formula; symmetry; case; method; result
LiVCoAl; No. 216; (001)-plane biaxial strain: +2.4%; vdW-DF-cx; "energy relative to the unstrained cell 10.65 meV/atom; mean in-plane stress, positive in tension 6.011 GPa"
TiSi₂C₃; No. 186; under uniaxial strain of +3% in the [0001] direction, other dimensions fixed; SOGGA11; "energy relative to the unstrained cell 12.60 meV/atom; uniaxial stress, positive in tension 11.93 GPa"
Te₄As₃PI₄; No. 156; +0.8% axial strain in the [11̄00] direction; r²SCAN+D3(BJ); "energy relative to the unstrained cell 0.358 meV/atom; uniaxial stress, positive in tension 0.457 GPa"
hexagonal diamond Si; -; (0001)-plane biaxial strain: -0.75%; SCC-DFTB (tight binding); "energy relative to the unstrained cell 1.626 meV/atom; mean in-plane stress, positive in tension -1.724 GPa"
In2Ga2PSb3; P3m1; -1.6% uniaxial strain along [0001]; DFT (PBEsol); "energy relative to the unstrained cell 2.179 meV/atom; uniaxial stress, positive in tension -1.498 GPa"
Ca₂MgPd₂; No. 71; (001)-plane biaxial strain: +1.6%; PET-OMAD-S (machine-learned potential); "energy relative to the unstrained cell 4.110 meV/atom; mean in-plane stress, positive in tension 1.830 GPa"
Ti3Zn2Ga; P4/mmm; +1.5% biaxial strain in the (001) plane; PET-OMat-S (machine-learned potential); "energy relative to the unstrained cell 1.628 meV/atom; mean in-plane stress, positive in tension 0.983 GPa"
AgAuS; No. 11; (100)-plane biaxial strain: +2%; r²SCAN+D3(BJ); "energy relative to the unstrained cell 3.244 meV/atom; mean in-plane stress, positive in tension 1.129 GPa"
Mg₂CdO₃; No. 164; (101̄0)-plane biaxial strain: -1.6%; DFT (LDA); "energy relative to the unstrained cell 5.740 meV/atom; mean in-plane stress, positive in tension -5.684 GPa"
ordered Ge₀.₇₅Si₀.₂₅; No. 115; +1.5% axial strain in the [001] direction; GFN1-xTB (tight binding); "energy relative to the unstrained cell 1.201 meV/atom; uniaxial stress, positive in tension 1.097 GPa"
SrHOI; No. 186; (0001)-plane biaxial strain: -1%; MACE-MPA-0 (machine-learned potential); "energy relative to the unstrained cell 1.051 meV/atom; mean in-plane stress, positive in tension -0.729 GPa"
MgSnBr₆; No. 148; (0001)-plane biaxial strain: -1.5%; DFT (LDA); "energy relative to the unstrained cell 2.264 meV/atom; mean in-plane stress, positive in tension -0.867 GPa"
chalcopyrite MgSiAs₂; -; (100)-plane biaxial strain: -0.8%; DFT (PBEsol); "energy relative to the unstrained cell 0.861 meV/atom; mean in-plane stress, positive in tension -0.718 GPa"
chalcopyrite CuGaTe2; I-42d; +1.5% uniaxial strain along [001]; DFT (PBEsol); "energy relative to the unstrained cell 0.896 meV/atom; uniaxial stress, positive in tension 0.726 GPa"
ordered Sn₀.₁Ge₀.₃Si₀.₆; No. 44; (100)-plane biaxial strain: -1.5%; GFN1-xTB (tight binding); "energy relative to the unstrained cell 4.891 meV/atom; mean in-plane stress, positive in tension -2.207 GPa"
Al5PSb4; I-4; +1.2% biaxial strain in the (001) plane; PET-OMAD-S (machine-learned potential); "energy relative to the unstrained cell 1.913 meV/atom; mean in-plane stress, positive in tension 0.948 GPa"